Computed values

The etch step (*Si)SiHF2 + HCl(g) → *SiH + SiHClF2(g) (HCl breaking the last Si-Si back bond) on Si(111), with one H on each top Si atom (1.15 nm² cell) was studied in transition-state theory on HSE06-D3(BJ)//r2SCAN+rVV10 with a CCSD(T) cluster correction (remark: r2SCAN+rVV10 missed its lab check on barriers), where its common logarithm of the rate in s⁻¹ per empty site for crossing the barrier from the gas at 1 Torr and 25 °C equals -23.5, its common logarithm of the rate in s⁻¹ per empty site for crossing the barrier from the gas at 1 Torr and 250 °C equals -12.5, its common logarithm of the rate in s⁻¹ per empty site for crossing the barrier from the gas at 1 Torr and 600 °C equals -6.5, its log10 of the rate constant in s⁻¹ for reaction from the adsorbed state at 25 °C equals -17.3 and its log10 of the rate constant in s⁻¹ for reaction from the adsorbed state at 250 °C equals -5.1.

Within optB88-vdW//rev-vdW-DF2, the reaction CH2NH* → CH2* + NH* on Si-terminated C49-TiSi2(021) (axes a < c < b) (remark: the same calculation in rev-vdW-DF2 missed its lab check) is found to have an apparent activation energy relative to the gas-phase reactant of -1.12 eV.

An O atom (neighbours Zn at 2.13 Å (which has 4 O), In at 2.16 Å (5 O), In at 2.16 Å (4 O), In at 2.28 Å (5 O); 2.83 Å from the defect) at an O vacancy (charge +2; the missing O was bonded to 3 In; nearest metals In at 2.2 Å, In at 2.3 Å, In at 2.4 Å, Zn at 2.8 Å and Ga at 3.4 Å) in a-InGaZnO₄ model prepared by cooling at 3 K/ps was studied in LAK ΔSCF on r2SCAN geometries (remark: not checked against measurements; a learned potential made the glass; includes a lasting rearrangement of the glass; without the cell's charged background, about 0.2 eV higher per unit of positive charge), where its O 1s BE shift vs. mean O BE of the defect-free film equals 0.75 eV.

the first intermediate in the aqueous cleavage of the Si-O bond of Si(OH)3-OB(OH)3⁻ (a cluster model of borosilicate glass) by HF with H3O⁺ (3 further explicit waters, etchant at 1 mol/L, its parts already together, associative path; at this point: adduct) was studied in ωB97M-V/SMD//B3LYP-D4, where its Wiberg bond order between the central Si and the leaving O equals 0.71, its IAO charge on the central Si atom equals 1.91 e, its leaving O atom charge (IAO) equals -0.90 e and its Si-F WBO (newly formed bond) equals 0.43.

B-doped wurtzite AlN with B on 16.7% of cation sites, confined to alternate (0001) planes (stress-free, Al40B8N48 cell) was studied in r2SCAN+rVV10, where its average Born dynamical charge of Al transverse to the c axis equals 2.55 e, its mean Z*33 of Al (3 ∥ c) equals 2.74 e, its average Born dynamical charge of B transverse to the c axis equals 2.31 e, its mean Z*33 of B (3 ∥ c) equals 2.33 e, its average Born dynamical charge of N transverse to the c axis equals -2.51 e and its mean Z*33 of N (3 ∥ c) equals -2.67 e.

Within r2SCAN+rVV10, Ga(NEt2)3 adsorbed on α-cristobalite SiO2(101) with 4.9 single silanols per nm² (coverage 0.61 per nm², intact) (remark: this method missed its lab check; counts from the monomer, though the vapour can be largely dimers; at best metastable, as a reacted form is lower in r2SCAN+rVV10) is found to have an E_ads (negative for stable adsorption) of -1.36 eV.

An O atom (bonded to 2 Ga and 1 Zn; 3.31 Å from the defect) at an O vacancy (charge +2; the missing O was bonded to 3 In and 1 Ga; nearest metals Ga at 1.6 Å, In at 2.1 Å, In at 2.5 Å, In at 2.8 Å and In at 3.3 Å) in amorphous indium gallium zinc oxide with an atomic ratio of In:Ga:Zn = 4:1:1 was studied in DFT-r2SCAN (remark: not checked against measurements; a learned potential made the glass; without the cell's charged background, about 0.2 eV higher per unit of positive charge; with the core hole its sign may differ), where its initial-state O 1s core-level shift (CLS) from the mean O binding energy in the defect-free film equals -0.04 eV and its O 1s binding energy shift in the initial-state approximation, relative to the same atom without the defect equals -0.31 eV.

Bis(ethylcyclopentadienyl)ruthenium adsorbed on a full inhibitor layer of bis(dimethylamino)dimethylsilane (bound by SiMe2(NMe2)2 + H* → SiC4H12N* + C2H7N; 1.8 per nm²), less one molecule per cell, on non-crystalline Al₂O₃ with 7.2 surface OH groups per square nanometer (1.11 nm² cell) was studied in transition-state theory on HSE06-D3(BJ)//r2SCAN+rVV10 (remark: not checked against measurements; one patch of a glass that a learned potential made; the slab has a lower form; with estimated vibrations), where its Ea(molecular desorption, 250 °C) in the Arrhenius rate law equals 1.16 eV, its decadic logarithm of the molecular desorption rate constant in s⁻¹ at 150 °C equals 4.3, its decadic logarithm of the molecular desorption rate constant in s⁻¹ at 250 °C equals 7.0 and its decadic logarithm of the molecular desorption rate constant in s⁻¹ at 350 °C equals 8.8.

Within scalar-relativistic r2SCAN, the Li + Mo system (two neutral atoms in free space) (lowest electronic state found, positive if the Mo end is positive) is found to have a dipole moment function μ(R) at R = 0.8 Å of 2.76 D, a dipole moment function μ(R) at R = 0.9 Å of 2.62 D, a dipole moment function μ(R) at R = 1 Å of 2.35 D, a dipole moment function μ(R) at R = 1.1 Å of 1.22 D, a dipole moment function μ(R) at R = 1.2 Å of 1.00 D and a dipole moment function μ(R) at R = 1.3 Å of 0.74 D.

Within ωB97M-V/SMD//B3LYP-D4, acetic acid-induced Si–O scission in Si(OH)₂F-OSiH₃ (a cluster mimicking SiO₂) in aqueous medium (3 further explicit waters, etchant at 1 mol/L, associative path) (remark: this method missed its lab check) is found to have a gas-phase electronic contribution to the activation free energy at 25 °C of -0.9 kJ mol⁻¹, a contribution of implicit solvation to the free energy of activation at 25 °C of 9.4 kJ mol⁻¹, a ΔZPE term of the free-energy barrier ΔG‡ at 25 °C of 10.3 kJ mol⁻¹, a finite-temperature enthalpy correction to the Gibbs free energy barrier (without ZPVE) at 25 °C of -3.1 kJ mol⁻¹ and an entropic contribution (−TΔS‡) to the Gibbs free energy of activation at 25 °C of 61.0 kJ mol⁻¹.

Tris(dimethylamino)(methyl)silane adsorbed on clean TiN(100) (1.16 nm² cell) was studied in r2SCAN+rVV10 (remark: not checked against measurements), where its ΔE_ads for the molecularly adsorbed state (negative = stable) equals -1.31 eV.

Within PBEsol ΔSCF on r2SCAN+rVV10 geometries, a Si atom (bonded to N and 3 C; one of 2 alike) of intact adsorbed SiMe3(NHSiMe3) on hydroxyl-covered monoclinic ZrO₂(1̄11) with a bridging OH density of 4.5 × 10¹⁴ cm⁻² (coverage 0.75 per nm²) (remark: not checked against measurements; a bond of the surface opens) is found to have a core-level Si 2p3/2 binding-energy shift (relative to Si bonded to N and 3 C in gaseous SiMe3(NHSiMe3)) of -0.32 eV.

Diffusion of the Si_Ga-Vac_Ga complex in monoclinic Ga₂O₃ (path: the lowest for long-range travel within one plane, charge -2) was studied in DFT-r2SCAN (remark: depends on the cell's size; a rival form or path lies close; not checked against measurements), where its minimum eigenvalue of ΔPij = Pij(saddle) − ⟨Pij(ground state)⟩, averaged over orientations, P being the elastic dipole tensor (positive for expansion) equals -1.9 eV, its ΔP2 (ΔP1 ≤ ΔP2 ≤ ΔP3), principal values of the saddle-point elastic dipole minus the orientation-averaged ground-state dipole, positive = expansive equals 2.5 eV and its ΔP_max, largest principal elastic dipole of the transition state after subtracting the orientation-averaged ground-state dipole (positive for dilatation of the crystal) equals 11.7 eV.

Within RPBE//r2SCAN+rVV10, the reaction Ca* + Hhfac(g) → Ca(hfac)* + H* (on O) at a top Ca atom (originally bonded to 5 O) on clean CaO(100) (1.37 nm² cell) (remark: not checked against measurements) is found to have an energy of reaction for ligand uptake of -1.40 eV.

Within rev-vdW-DF2//r2SCAN+rVV10, SiMe3(NMe2) adsorbed on bare α-MoO3(010) (coverage 0.77 per nm², reacted: split into SiC4H12N (on O) and CH3O (with O from the surface, unbound), 1 Si-C bond opened) (remark: not checked against measurements; other products may be lower) is found to have an adsorption energy with surface reaction, referenced to the gas-phase molecule (exothermic negative) of -0.78 eV.

Within RPBE//rev-vdW-DF2, bond scission in CNH₂* yielding CNH* + H* on hexagonal MoSi₂(101̄1) terminated by Si atoms (remark: not checked against measurements) is found to have a reaction energy with each species adsorbed separately of 0.04 eV.

An O atom (bonded to 2 In and 2 Zn; 3.02 Å from the defect) at interstitial H (charge +1; as a hydroxyl; nearest metals In at 2.5 Å, Zn at 2.5 Å, Zn at 2.5 Å, Zn at 2.7 Å and In at 2.8 Å) in amorphous indium gallium zinc oxide with an atomic ratio of In:Ga:Zn = 1:1:4 was studied in LAK on r2SCAN geometries (remark: such values missed their lab check; a learned potential made the glass; includes a lasting rearrangement of the glass), where its ¹⁷O quadrupole coupling C_Q (eQV_zz/h) equals -2.45 MHz.

The Cl-O pair (Cl on Cu's site and interstitial O) in Cu (Fm-3m) (108-site supercell, 3.53 Å apart, sharing 1 host neighbour, O beside 6 Cu) was studied in RPBE on rescaled r2SCAN geometries (remark: not checked against measurements), where its E_bind (> 0 attractive, < 0 repulsive) equals 0.053 eV.

the reaction Rh(CH2CHCH2)(CO)2* → Rh(CH2CHCH)(CO)2* + H* on Si-terminated MnP-type RhSi(011) (axes b < a < c) was studied in harmonic transition-state theory on r2SCAN+rVV10//rev-vdW-DF2 (remark: the same calculation in rev-vdW-DF2 missed its lab check on barriers; a lower path, on which other bonds change too, may exist), where its log10 k_fwd (s⁻¹) at 200 °C equals 0.1, its log10 k_fwd (s⁻¹) at 300 °C equals 2.5, its log10 k_fwd (s⁻¹) at 400 °C equals 4.3, its log10(k_rev/s⁻¹) at 300 °C, per site at unit coverages equals 0.9 and its common logarithm of the reaction probability per molecule striking the surface from the gas at 300 °C equals 0.0.

A surface Hf atom (bonded to 6 O, and to O of the adsorbate; 1.9 Å below the adsorbate-free surface's top heavy atom) beside the adsorbed product of the step O-Hf(C5H5)(NMe2)2* + O3 → O-Hf(C5H5)(NMe2)(NMeCH2-OOOH)* (earlier: HfCp(NMe2)3 binds at O-H and loses NMe2 as HNMe2) on hydroxylated (1̄11) surface of monoclinic HfO₂ with 2.3 terminal and 2.3 bridging OH groups per nm² (coverage 0.76 per nm²) was studied in r2SCAN on r2SCAN+rVV10 geometries (remark: the product may have lower forms), where its Bader charge on Hf in the ground state equals 2.65 e and its Hf Bader charge (core-hole state, incl. hole charge) equals 2.80 e.

gallium-doped ZrO₂, antipolar orthorhombic phase (Pbca), 6.25% of cation sites doped, 1.56% of oxygen sites vacant as compensation (stress-free, one quasi-random Zr30Ga2O63 cell) was studied in DFT-PBEsol (remark: not checked against measurements), where its calculated electronic band gap (counting any defect levels) equals 3.6 eV.

Within PBE0-D3(BJ)/SMD//B3LYP-D4 with no outer waters and a literature proton hydration energy, the ligand exchange reaction [TiOCl₃(OH)]²⁻ + Cl⁻ + H⁺ → [TiOCl₄]²⁻ + H₂O in water (remark: not checked against measurements, and ωB97M-V/SMD's mean absolute error on binding constants is 8.1 log units) is found to have a log K at 25 °C of 10.7.

gaseous CH2FBr (name: bromofluoromethane) was studied in r2SCAN-D4//ωB97X-D3(BJ) (remark: this method's mean absolute error is over its lab check's limit), where its IP_vert equals 10.74 eV.

A W substitutional on B (W_B) in c-BN (charge +1, 2 unpaired electrons, no free-carrier scattering, 1e20 defects/cm³) was studied in PBEsol (partly with r2SCAN force constants) + T-matrix and Boltzmann transport (remark: the same calculation in r2SCAN missed its lab check on dopants that give free carriers; leaves out scattering by the defect's spin or reorientation; from a small supercell, whose images affect the defect strongly), where its κ_lat at 300 K with the defects modeled as pure mass disorder equals 323 W/(m K).